DFT results

Measurements on ZnTe (F-43m) find a Debye temperature of 219.3 K (calorimetric, extrapolated to 0 K). ZnTe (No. 160) was studied in PET-OMat-S (machine-learned potential), where its elastic Debye temperature equals 199.8 K.

Measurements on ZrO2 (Fm-3m) find a density of 5.89 g/cm³ (cubic, single crystal) and a = 5.27 Å (cubic fluorite, high-temperature phase). cubic ZrO₂ (No. 225) was studied in PBEsol, where its density equals 6.341 g/cm³, its mean distance to the nearest neighbour equals 2.188 Å, its lattice constant a equals 5.054 Å and its shortest distance from Zr to another atom equals 2.188 Å.

Within PBEsol, ZrSiC₂ (No. 160) is found to have a volume of 13.1 Å³/atom.

Within LDA, Sc₃AlSi (No. 221) is found to have a lowest optical phonon at the zone centre (negative if imaginary) of 56.41 cm⁻¹.